{"compound": "W3Ti5Si8", "space_group": "Pmm2", "system": "neutral Si vacancy (site 2 of 4), 32-atom cell", "method": "BEEF-vdW", "average DOS within approximately ±0.4 eV of the Fermi level [states/eV per atom]": 0.658}
{"compound": "CuAg2PO4", "space_group": "P1", "system": "neutral copper monovacancy, 32-atom cell", "method": "r²SCAN", "remark": "doubtful: two programs disagree under PBEsol", "total magnetization of the cell [Bohr magnetons]": 1}
{"compound": "SnIrNp", "space_group": "P-62m", "system": "(10-10) face, 6.3 Å film", "method": "LDA", "average DOS within approximately ±0.2 eV of the Fermi level [states/eV per atom]": 3.232, "degree of spin polarisation around EF [%]": 77.19, "largest on-site spin moment [Bohr magnetons]": 3.493}
{"compound": "AlZn3Cu4Ca2", "space_group": "P-4m2", "system": "gallium substituting for aluminum, 1 in 4", "method": "HSE", "remark": "doubtful: the cells may differ in a second way, such as a distortion that only some of them made, so their differences needn't come from the stated change", "average DOS within approximately ±0.4 eV of the Fermi level [states/eV per atom]": 0.374}
{"compound": "Bi2Ca2RbCs", "space_group": "P4mm", "system": "neutral bismuth monovacancy (site 1 of 2), 24-atom cell", "method": "r²SCAN", "total magnetization of the cell [Bohr magnetons]": 1, "largest on-site spin moment [Bohr magnetons]": 0.053}
{"compound": "PdP2S6", "space_group": "C2", "method": "HSE06+D3", "average interlayer spacing [Å]": 6.597}
{"compound": "Mo4CrTaC4", "space_group": "P2/m", "method": "HSE12", "volume per atom [Å3/atom]": 11.4}
{"compound": "ordered Hf0.5Zr0.5N", "space_group": "Pmmn", "system": "niobium substituting for hafnium, 1 in 8", "method": "HSE", "average DOS within approximately ±0.4 eV of the Fermi level [states/eV per atom]": 0.215}
{"compound": "AlMn", "system": "(100) thin film, about 8 Å thick (on the ordered crystal's own axes), with Sn for the outermost Al", "method": "GGA-PBEsol", "average DOS within approximately ±0.2 eV of the Fermi level [states/eV per atom]": 0.658, "degree of spin polarisation around EF [%]": -3.04, "largest on-site spin moment [Bohr magnetons]": 2.579}
{"compound": "Pd4Rh", "space_group": "R-3m", "system": "neutral palladium monovacancy (next to 12 Pd), 35-atom cell", "method": "HSE", "average DOS within approximately ±0.4 eV of the Fermi level [states/eV per atom]": 1.137}
{"compound": "Ag2ZnF5", "space_group": "Cc", "system": "In substituting for Zn, 1 in 4", "method": "GAM", "remark": "doubtful: the average over energy may be far from the value at the Fermi level itself, and can even change the other way", "average DOS within approximately ±0.4 eV of the Fermi level [states/eV per atom]": 0.473}
{"compound": "AlIn5", "space_group": "Cmmm", "system": "(100) face, 10.1 Å film", "method": "BEEF-vdW", "remark": "doubtful", "average DOS within approximately ±0.2 eV of the Fermi level [states/eV per atom]": 0.390}
{"compound": "NbTi2Cr2N5", "space_group": "I4mm", "system": "neutral chromium monovacancy (site 2 of 2), 50-atom cell", "method": "GGA-PBEsol", "remark": "not the ground state; doubtful", "total magnetization of the cell [Bohr magnetons]": 19.32}
{"compound": "GaAgP2S6", "space_group": "C2", "method": "mTASK", "hole effective mass mh* harmonically averaged over directions [m_e]": 0.958, "median photon energy hν for optical transitions [eV]": 7.356}
{"compound": "Al5Rh6Hf", "space_group": "Cmmm", "system": "(010) face, 18.9 Å film", "method": "HSE", "work function [eV]": 4.97}
{"compound": "Sn2OFBr", "space_group": "Cmme", "system": "(110) face, 5.1 Å film", "method": "r2SCAN+D3(BJ)-ATM", "surface energy per unit area [J/m^2]": 0.23}
{"compound": "MoSi", "space_group": "P4/nmm", "system": "neutral hydrogen interstitial, 32-atom cell", "method": "GGA-PBEsol", "average DOS within approximately ±0.4 eV of the Fermi level [states/eV per atom]": 0.355}
{"compound": "GaMo4S8", "space_group": "F-43m", "system": "selenium substituting for sulfur (3-fold site), 3.12% Se", "method": "GGA-PBEsol", "degree of spin polarisation around EF [%]": -3.05, "total magnetization of the cell [Bohr magnetons]": 1.246, "largest on-site spin moment [Bohr magnetons]": 0.061}
{"compound": "ordered In0.375Ga0.625As", "space_group": "P1", "system": "neutral arsenic monovacancy (site 7 of 8), 32-atom cell, from the pure elements", "method": "HSE", "remark": "doubtful: it includes the strain energy of another functional's geometry", "formation energy E_f [eV]": 3.75}
{"compound": "A15 PdV3", "space_group": "Pm-3n", "system": "niobium substituting for vanadium, 1 in 24", "method": "MACE-MPA-0 (machine-learned potential)", "ΔE_sub [eV]": 0.12}
{"compound": "Zn8SSeTe6", "space_group": "Pmm2", "system": "neutral tellurium monovacancy (site 1 of 3), 32-atom cell", "method": "HSE", "calculated maximum bandgap in the neighbourhood of the Fermi energy [eV]": 2.007, "calculated gap between the highest occupied and lowest unoccupied levels [eV]": 2.007}
{"compound": "Sn2Au3Ge2", "space_group": "C2/m", "method": "r²SCAN", "cell length a [Å]": 12.17, "length of lattice vector b [Å]": 3.962, "c lattice constant [Å]": 7.531, "ρ [g/cm^3]": 10.57, "mean nearest-neighbour distance [Å]": 2.644, "lattice parameter β (conventional cell) [°]": 122.6}
{"compound": "Rh2ZnB", "space_group": "Cmcm", "system": "(110) surface, 11.2 Å film", "method": "HISS", "average DOS within approximately ±0.2 eV of the Fermi level [states/eV per atom]": 0.251}
{"compound": "NbVO4", "space_group": "I4_1/a", "system": "(001) face, 5.1 Å film", "method": "r2SCAN+D3(BJ)-ATM", "electron affinity χ [eV]": 4.82}